With rev-vdW-DF2, we obtain for the decomposition of HCOOH* into HCOO* and H* over Ir(111) with MeCp preadsorbed at 1.9 × 10¹⁴ cm⁻² (1.61 nm² surface supercell) (remark: not checked against measurements) a ΔE<sub>rxn</sub> (species adsorbed separately) of -0.64 eV.
With rev-vdW-DF2, we obtain for the reaction Ru(dmpd)2(g) + 13 O3(g) → Ru(s) + 14 CO2(g) + 11 H2O(g) (dmpd: 2,4-dimethylpentadienyl) (remark: this method missed its lab check, putting depositions too far uphill) a ΔE<sub>elec</sub> of reaction of -97.92 eV, a reaction free energy at 200 °C with each gas at 1 bar of -104.86 eV, a reaction free energy at 300 °C with each gas at 1 bar of -106.42 eV and a reaction free energy at 400 °C with each gas at 1 bar of -107.94 eV.
Calculations on the hexagonal dipalladium silicide (10-10) surface [P-62m, hexagonal] (Fe2P-type structure, 16.8 Å slab, relaxed in the 1×1 cell, cut between atomic planes 1.49 Å apart, with Pd and Si outermost on one side and Pd on the other, on the side cut with Pd outermost, for the outermost Pd atom) with r²SCAN (remark: may depend on the slab's thickness; the slab may have begun to change phase, so it may depend on the thickness) yield an out-of-plane displacement Δz from the bulk site (positive outward) of 0.40 angstrom, a lateral atomic relaxation from the bulk-truncated position of 0.52 angstrom, a q<sub>Bader</sub> of -0.47 e and a shortest palladium-silicon distance of 2.398 angstrom.
With HSE, we obtain for the Al<sub>Zr</sub>-H<sub>i</sub> complex in monoclinic zirconium(IV) oxide [P2<sub>1</sub>/c, monoclinic] (charge +1, spin 1/2, about C1 symmetry, nucleus: O with 4 Zr at 2.15 to 2.33 Å, 2.54 Å from the atom with the most spin) (remark: a lower, rearranged state exists) an a<sub>iso</sub>(¹⁷O) of -5.75 MHz, a ¹⁷O anisotropic HFCC A<sub>aniso</sub> (A∥ = A<sub>iso</sub> + 2A_aniso) of -4.11 MHz, an e²qQ/h for ¹⁷O of -0.82 MHz, an electric field gradient asymmetry parameter of 0.74, an atomic spin population (Voronoi partitioning) of 0.021 electrons and a net s-electron spin within the atom's projector augmented-wave sphere of 0.001 electrons.
With r²SCAN on HSE06 geometries, we obtain for the Sb<sub>Ge</sub>-V<sub>Ge</sub> complex in germanium (at the measured lattice, charge -2, spin 1/2, about Cs symmetry, nucleus: Ge with 4 Ge at 2.46 to 2.52 Å, 4.46 Å from the atom with the most spin, mean of 2 alike) (remark: probably depends on the cell's size; the isotropic part lacks core polarization) a ⁷³Ge isotropic HF parameter a of -5.52 MHz and a ⁷³Ge dipolar hyperfine constant T (A∥ = a<sub>iso</sub> + 2T) of -0.84 MHz.
Calculations on Ca on Hf's site next to Nb on Hf's site in monoclinic HfO2 [P21/c] (in its lowest form at each charge) with HSE (remark: not checked against measurements) yield a trap level E<sub>t</sub> − E<sub>v</sub> (−/2−) of 4.28 eV, a pressure dependence of the (-1/-2) level above E<sub>V</sub>, d(E<sub>T</sub> − E<sub>V</sub>)/dP of 18 meV/GPa and a pressure coefficient of E<sub>C</sub> − ε(-1/-2) of -17 meV/GPa.
Calculations on the gas-phase dissociative ionization e⁻ + NbCl5(SMe2) → NbCl5⁺ + Me2S + 2 e⁻ with ωB97M-V//ωB97X-D3(BJ) (remark: not checked against measurements) yield a thermochemical onset at 0 K of 11.06 eV.
With r²SCAN+rVV10//rev-vdW-DF2, we obtain for adsorbed Al(CH<sub>3</sub>)<sub>2</sub>Cl → adsorbed Al(CH<sub>3</sub>)<sub>2</sub> + adsorbed Cl on Al/Ni-terminated NiAl(110) bearing 2.4 acac ligands per nm² (1.64 nm² cell, acac: acetylacetonate) (remark: the same calculation in rev-vdW-DF2 missed its lab check on clean surfaces' barriers; the saddle has no imaginary mode on a rigid slab) a barrier height from the adsorbed reactant to the transition state of 0.02 eV and an E<sub>TS</sub> relative to the gas-phase reactant of -1.23 eV.
Calculations on an O atom (bonded to 3 In; 3.34 Å from the defect) at an O vacancy (charge +2; the missing O was bonded to 2 In and 1 Ga; nearest metals Ga at 2.0 Å, In at 2.2 Å, In at 2.5 Å, Ga at 3.3 Å and Zn at 3.6 Å) in In-Ga-Zn oxide (amorphous, 2:1:2 metal atomic ratio) with r²SCAN (remark: not checked against measurements; a learned potential made the glass; includes a lasting rearrangement of the glass; without the cell's charged background, about 0.2 eV higher per unit of positive charge; with the core hole its sign may differ) yield an initial-state O 1s core-level binding energy shift relative to the O average in the defect-free film of 0.07 eV and an O 1s binding energy shift without final-state effects, relative to the same atom in the absence of the defect of 0.40 eV.
Calculations on the etch step (*Si)2(*SiH)SiH + H2O2(g) → (*Si)(*SiH)SiH(OH) + *Si(OH) (H2O2 breaking the Si-Si back bond; biaxially strained by -2%) on Si(100)-(2×1), with one H on each dimer atom (1.14 nm² cell) with r²SCAN+rVV10 (remark: not checked against measurements) yield a reaction energy from separated reactants to product of -4.00 eV.
With r²SCAN+rVV10, we obtain for SiH3(NMe2) adsorbed on hydroxylated tetragonal SrTiO3(001), SrO-ended, with 3.3 OH that bridge two Sr and 3.3 lattice OH per nm² (coverage 0.83 per nm², intact) (remark: the real surface's reconstruction is left out; the surface is metastable, as it has a lower form; a bond of the surface opens) a maximum change in C–N bond length upon adsorption of 0.011 angstrom.
Calculations on a Zn atom (bonded to 4 O; 3.97 Å from the defect) at an O vacancy with one H 2.6 Å away (charge -1; as H on metal; the missing O was bonded to 2 In and 1 Zn; the metals nearest to the vacant site are Zn at 1.7 Å, In at 1.7 Å, In at 1.9 Å, In at 3.2 Å and Zn at 3.7 Å) in amorphous In-Zn oxide (In:Zn = 1:2) with r²SCAN (remark: such values missed their lab check; a learned potential made the glass; metals trap two of the electrons, and in HSE06 such forms are almost never as stable as charge +1) yield a ⁶⁷Zn quadrupolar coupling constant C_Q of 16.9 MHz and a quadrupolar asymmetry parameter η<sub>Q</sub> of 0.65.